Simulation summary

Nb3Sn on AlSb(110)
functional: r2SCAN with HSE06 band edges
remark: this method failed its lab check
electron Schottky barrier: 0.81 eV
hole Schottky barrier: 0.76 eV

Ge in place of Si at the interface of NiSi(212) on Si(001), 1.69×10¹⁴ per cm²
functional: HSE
remark: an idealized interface; the same calculation in r2SCAN failed its lab check
electron injection barrier at the contact: 0.74 eV
p-type Schottky barrier height: 0.41 eV

ScAl3N4 (010) [wurtzite (11-20)] contacted by monoclinic MoO2 (10-1)
functional: r2SCAN+rVV10 with HSE06 band edges
remark: this method failed a lab check: a barrier's change between two metals on one substrate
electron Schottky barrier: 3.10 eV
hole Schottky barrier: 1.94 eV

Sr3SiO5 (110) contacted by Mo5Si3 (101)
functional: r2SCAN+rVV10 with HSE06 band edges
remark: this method failed a lab check: a barrier's change between two metals on one substrate
electron Schottky barrier: 2.43 eV
hole Schottky barrier: 3.18 eV

HfPd3 on AlGaAs2(001)
functional: r2SCAN with HSE06 band edges
remark: this method failed its lab check
electron Schottky barrier: 1.01 eV
hole Schottky barrier: 0.73 eV

ErZn12 on top of AlN (000-1)
functional: r2SCAN with HSE06 band edges
remark: this method failed its lab check; 4f levels left out
electron Schottky barrier: 3.01 eV
hole Schottky barrier: 2.60 eV

PdBi2 on top of 6H-SiC (000-1)
functional: r2SCAN with HSE06 band edges
remark: this method failed its lab check
electron Schottky barrier: 1.03 eV
hole Schottky barrier: 1.88 eV

NiSb2 on top of AlN (10-10)
functional: r2SCAN with HSE06 band edges
remark: this method failed its lab check
electron Schottky barrier: 2.82 eV
hole Schottky barrier: 2.78 eV

Er3Si5 on diamond(110)
functional: r2SCAN with HSE06 band edges
remark: this method failed its lab check; 4f levels left out
electron Schottky barrier: 4.08 eV
hole Schottky barrier: 1.22 eV

ZrVSi on top of 3C-SiC (001)
functional: r2SCAN with HSE06 band edges
remark: this method failed its lab check
electron Schottky barrier: 0.56 eV
hole Schottky barrier: 1.66 eV

Pm-3m HfRu(100) on R-3m Ba3Nb2O8(01-12)
functional: r2SCAN+rVV10 with HSE06 band edges
remark: this method failed a lab check: a barrier's change between two metals on one substrate
electron Schottky barrier: 1.54 eV
hole Schottky barrier: 4.65 eV

Pt (111) on molybdite-type MoO3 (100)
functional: r2SCAN+rVV10 with HSE06 band edges
electron Schottky barrier: 0.41 eV

ErSi on top of Si (001), with interfacial H
functional: r2SCAN with HSE06 band edges
remark: this method failed its lab check; 4f levels left out
electron Schottky barrier: 0.39 eV
hole Schottky barrier: 0.73 eV

Ti (0001) on orthorhombic perovskite-type LaScO3 (100)
functional: r2SCAN+rVV10 with HSE06 band edges
electron Schottky barrier: 1.15 eV

CoAsS (010) contacted by CuAl (001)
functional: r2SCAN+rVV10 with HSE06 band edges
remark: this method failed a lab check: a barrier's change between two metals on one substrate
electron Schottky barrier: 0.99 eV
hole Schottky barrier: 0.79 eV

ZrMo2 on top of 6H-SiC (000-1)
functional: r2SCAN with HSE06 band edges
remark: this method failed its lab check
electron Schottky barrier: 1.40 eV
hole Schottky barrier: 1.51 eV

LaSi2 on BeTe(001)
functional: r2SCAN with HSE06 band edges
remark: this method failed a lab check: a barrier's change between two contacts on one III–V crystal; this method failed a lab check: a barrier's change between two nitrides or other such compounds on Si or Ge
electron Schottky barrier: 1.42 eV
hole Schottky barrier: 0.98 eV

Au on top of AlGaN2 (0001)
functional: r2SCAN with HSE06 band edges
remark: this method failed its lab check
electron Schottky barrier: 1.55 eV
hole Schottky barrier: 2.63 eV

MgIn on top of 4H-SiC (0001)
functional: r2SCAN with HSE06 band edges
remark: this method failed its lab check
electron Schottky barrier: 1.60 eV
hole Schottky barrier: 1.54 eV

LaSi2 on Ge(110)
functional: r2SCAN with HSE06 band edges
electron Schottky barrier: 0.66 eV
hole Schottky barrier: 0.00 eV

amorphous Ti0.6Ta0.4O1.89N0.21 on GaN
functional: r2SCAN with hybrid band edges
remark: a learned potential made the glass; this method failed a lab check: barrier for electrons
CBO (insulator − the semiconductor): 0.67 eV

Cu (111) on fluorite-type CaF2 (110)
functional: r2SCAN+rVV10 with HSE06 band edges
electron Schottky barrier: 4.57 eV

Se-for-Si substitution at the TiSi2(010)/Si(001) interface, TiSi2 in the C54 phase, areal density 1.35 × 10¹⁴ cm⁻²
functional: r²SCAN
remark: an idealized interface; this method failed its lab check
electron injection barrier at the contact: 0.24 eV
p-type Schottky barrier height: 0.54 eV

Mg3La on top of Si (111)
functional: r2SCAN with HSE06 band edges
remark: this method failed its lab check
electron Schottky barrier: 0.26 eV
hole Schottky barrier: 0.86 eV

LaSi on top of GaAs (110)
functional: r2SCAN with HSE06 band edges
remark: this method failed a lab check: a barrier's change between two contacts on one III–V crystal; this method failed a lab check: a barrier's change between two nitrides or other such compounds on Si or Ge
electron Schottky barrier: 0.75 eV
hole Schottky barrier: 0.48 eV

ScNi on AlSb(001)
functional: r2SCAN with HSE06 band edges
remark: this method failed its lab check
electron Schottky barrier: 0.68 eV
hole Schottky barrier: 0.89 eV

ReO3 on top of 4H-SiC (000-1)
functional: r2SCAN with HSE06 band edges
remark: this method failed its lab check
electron Schottky barrier: 0.30 eV
hole Schottky barrier: 2.84 eV

SrZnF4 (001) contacted by Cr5B3 (001)
functional: r2SCAN+rVV10 with HSE06 band edges
remark: this method failed a lab check: a barrier's change between two metals on one substrate
electron Schottky barrier: 0.60 eV
hole Schottky barrier: 7.06 eV

MgTe2 (100) contacted by Mo2N (001)
functional: r2SCAN+rVV10 with HSE06 band edges
remark: this method failed a lab check: a barrier's change between two metals on one substrate
electron Schottky barrier: 0.25 eV
hole Schottky barrier: 1.49 eV

Ca5Ag3 on top of SiGe (001)
functional: r2SCAN with HSE06 band edges
remark: this method failed its lab check
electron Schottky barrier: 0.30 eV
hole Schottky barrier: 0.74 eV

Rb2CaH4 (001) contacted by Ta2Se (001)
functional: r2SCAN+rVV10 with HSE06 band edges
remark: this method failed a lab check: a barrier's change between two metals on one substrate
electron Schottky barrier: 2.86 eV
hole Schottky barrier: 1.56 eV

PdPb2 on 4H-SiC(0001)
functional: r2SCAN with HSE06 band edges
remark: this method failed its lab check
electron Schottky barrier: 1.39 eV
hole Schottky barrier: 1.75 eV